Lu₂GeO₂ [I4/mmm] by MACE-MPA-0 (machine-learned potential) -> elastic tensor component C44 6.74 GPa, Poisson's ratio from the Hill-averaged bulk and shear moduli 0.322
TaSiSe₂ [P6₃/mmc] by SevenNet-l3i5 (machine-learned potential) -> elastic tensor component C44 10.90 GPa, Poisson's ratio from the Hill-averaged bulk and shear moduli 0.313, speed of sound (longitudinal, polycrystalline) 3.558 km/s, S-wave velocity of the polycrystalline material 1.855 km/s, ΘD (elastic) 222.4 K
CoTeO [P4/nmm] by PET-OMat-S (machine-learned potential) (remark: doubtful: it relaxed to a cell whose proportions differ from the given one's by over 8%) -> elastic tensor component C44 6.83 GPa, maximum phonon frequency at Γ (simulation cell) 469.0 cm⁻¹, Poisson's ratio from the Hill-averaged bulk and shear moduli 0.297
Ba₃Tb₂O₅Cl₂ [I4/mmm] by SevenNet-l3i5 (machine-learned potential) -> elastic tensor component C44 19.90 GPa, Poisson's ratio from the Hill-averaged bulk and shear moduli 0.297, speed of sound (longitudinal, polycrystalline) 4.184 km/s, S-wave velocity of the polycrystalline material 2.249 km/s, ΘD (elastic) 270.4 K
VCu₃ [Fm3̄m] by HSE -> elastic tensor component C44 117.3 GPa, Poisson's ratio from the Hill-averaged bulk and shear moduli 0.341
Hg₂MgSeTe₂ [P3m1], lattice fixed to that of Hg₂CdSeTe₂ by PET-MAD-S 1.6 (machine-learned potential) -> elastic tensor component C44 10.83 GPa, Poisson's ratio from the Hill-averaged bulk and shear moduli 0.346, speed of sound (longitudinal, polycrystalline) 2.922 km/s, S-wave velocity of the polycrystalline material 1.418 km/s, ΘD (elastic) 147.4 K
Ba₄Pd₄Li₃CdZn₄ [R3m] by PET-OMat-S (machine-learned potential) -> elastic tensor component C44 8.62 GPa, Poisson's ratio from the Hill-averaged bulk and shear moduli 0.344, speed of sound (longitudinal, polycrystalline) 3.033 km/s, S-wave velocity of the polycrystalline material 1.480 km/s, ΘD (elastic) 167.6 K
ScAuLiAl [F-43m] by HSE -> elastic tensor component C44 92.68 GPa, Poisson's ratio from the Hill-averaged bulk and shear moduli 0.226, speed of sound (longitudinal, polycrystalline) 5.168 km/s, S-wave velocity of the polycrystalline material 3.076 km/s, ΘD (elastic) 399.0 K
YZr₄Mn₅ [P4/mmm] by PET-OMat-S (machine-learned potential) -> elastic tensor component C44 29.12 GPa, Poisson's ratio from the Hill-averaged bulk and shear moduli 0.357, speed of sound (longitudinal, polycrystalline) 4.860 km/s, S-wave velocity of the polycrystalline material 2.291 km/s, ΘD (elastic) 298.9 K
Pd₅Cu [P6̄2m] by MACE-MPA-0 (machine-learned potential) -> elastic tensor component C44 37.38 GPa, Poisson's ratio from the Hill-averaged bulk and shear moduli 0.360, speed of sound (longitudinal, polycrystalline) 4.280 km/s, S-wave velocity of the polycrystalline material 2.003 km/s, ΘD (elastic) 271.7 K
Pb₂Cd₃SnTe₆ [P3m1] by PET-OMAD-S (machine-learned potential) -> elastic tensor component C44 26.37 GPa, Poisson's ratio from the Hill-averaged bulk and shear moduli 0.318, speed of sound (longitudinal, polycrystalline) 3.069 km/s, S-wave velocity of the polycrystalline material 1.586 km/s, ΘD (elastic) 170.8 K
IrAgZnGa [F4̄3m], lattice fixed to that of IrRhZnGa by GGA-PBEsol -> elastic tensor component C44 116.1 GPa, Poisson's ratio from the Hill-averaged bulk and shear moduli 0.413